Calculated properties

With HSE06-D3(BJ)//r2SCAN+rVV10, we obtain for the etch step CH3F(g) → CH3 (on 1 O) + F (on 1 Hf) (CH3F breaking its C-F bond) on unmodified (-111) face of monoclinic-phase HfO₂ (periodic surface cell, 1.31 nm² in area) (remark: not checked against measurements) an Ea from the adsorbed state of 1.64 eV, a relative energy of the transition state, with the separated reactants as zero of 0.94 eV and a reverse activation barrier, Ea,rev of 2.97 eV.
Calculations on the etch step (*O)SiF3 + HF(g) → *OH + SiF4(g) (HF breaking the last Si-O back bond, with a neighbouring group of the surface as the proton's relay; once the site has reacted with 1 HF) on α-quartz SiO2(0001) with 9.7 geminal silanols per nm² (1.44 nm² cell) with rev-vdW-DF2//r2SCAN+rVV10 (remark: r2SCAN+rVV10 missed its lab check on barriers; a higher saddle may lie on the way) yield an Ea from the adsorbed state of 1.05 eV, a relative energy of the transition state, with the separated reactants as zero of 0.50 eV and a barrier for the reverse step, starting from the adsorbed products of 1.18 eV.
With rev-vdW-DF2//r2SCAN+rVV10, we obtain for the reaction NH3(g) → NH2* + H* (dissociative adsorption) at two neighbouring rebonded atoms at a step's foot (bare Si and bare Si) on otherwise hydrogen-terminated Si(001) 2x1 surface with rebonded SB-type steps (slab model with a 4.73 nm² lateral cell) (remark: r2SCAN+rVV10 missed its lab check on barriers) an Ea from the adsorbed state of 0.36 eV, a ΔE‡ measured from the infinitely separated reactants of -1.05 eV and a barrier for the reverse reaction of 1.44 eV.
With RPBE//r2SCAN+rVV10, we obtain for the reaction H* + H* → H2(g) (recombinative desorption) at neighbouring atoms of two dimers in one row (Ge-H and Ge-H) on otherwise clean Ge(001)-2×1 under −3.0% in-plane strain (slab model with a 2.41 nm² lateral cell) (remark: r2SCAN+rVV10 missed its lab check on barriers; a state with two lone dangling bonds may have a lower, spin-polarized form) a reaction barrier of 0.92 eV and a ΔE‡_rev (adsorbed products) of 0.56 eV.
With r2SCAN+rVV10, we obtain for the reaction Si(OH)(OtBu)3 → C12H27O4Si* + H* (by O-H scission, opening one of the surface's Si-N bonds; Si(OH)(OtBu)3 = tris(tert-butoxy)(hydroxy)silane) on NH₂/NH-terminated amorphous Si₃N₄ (4.3 NH₂/nm², 4.3 NH/nm²) (1.16 nm² of surface per supercell) (remark: this method missed its lab check on barriers; a lower path may exist; crowded by its periodic images; its edge-sharing tetrahedra may be unusually reactive; one patch of a glass that a learned potential made; the slab has a lower form) an activation barrier relative to the adsorbed state of 0.91 eV and a transition-state level, with the zero of energy at the separated reactants of -0.53 eV.
With r2SCAN+rVV10, we obtain for the reaction H(g) + SiH3* → SiH2* + H2(g) (abstraction by a radical) at a surface Si atom at a step's edge on H-precovered 4H-SiC(000-1) surface with bilayer steps, bare only where the reaction needs open sites (H on an adjacent Si, 2.62 nm² surface cell) (remark: this method missed its lab check on barriers; no saddle was found) an activation barrier from the start of the path of 0.00 eV and an overall barrier height, largest energy difference between any state and a later, higher one, counting desorption of 0.04 eV.
Calculations on the reaction C2H4(g) → C2H4* (addition to dangling bonds; one C atom bonds to each site) at the two atoms of one dimer (bare Ge and bare Ge) on Si(001)-(2×1) with all other surface sites capped by Cl (slab model with a 2.36 nm² lateral cell) with ωB97M-V//r2SCAN+rVV10 (remark: r2SCAN+rVV10 missed its lab check on barriers) yield an Ea from the adsorbed state of 0.52 eV, a ΔE‡ measured from the infinitely separated reactants of -0.53 eV and a barrier for the reverse reaction of 1.23 eV.
Calculations on the reaction MoOCl4 → MoOCl3* + Cl* on hydroxylated monoclinic ZrO₂(-111) with 4.5 bridging OH nm⁻² (1.33 nm² of surface per supercell) with HSE06-D3(BJ)//r2SCAN+rVV10 (remark: r2SCAN+rVV10 missed its lab check on barriers; includes a rearrangement of the surface) yield an activation barrier relative to the adsorbed state of 0.98 eV.
Calculations on the reaction pyrrole → C4H4N* + H* (by C-H scission, on the surface's metal atoms) on bare TiN(100) surface (1.16 nm² of surface per supercell) with r2SCAN+rVV10 (remark: this method missed its lab check on barriers) yield an activation barrier relative to the adsorbed state of 1.65 eV and a transition-state level, with the zero of energy at the separated reactants of 0.85 eV.
With HSE06-D3(BJ)//r2SCAN+rVV10, we obtain for the reaction CF3COOH → O2CCF3* + H* on amorphous Al₂O₃ with 7.2 OH/nm² (1.11 nm² of surface per supercell) (remark: r2SCAN+rVV10 missed its lab check on barriers; one patch of a glass that a learned potential made; other bonds change too; the slab has a lower form) an activation barrier relative to the adsorbed state of 0.04 eV and a transition-state level, with the zero of energy at the separated reactants of -1.22 eV.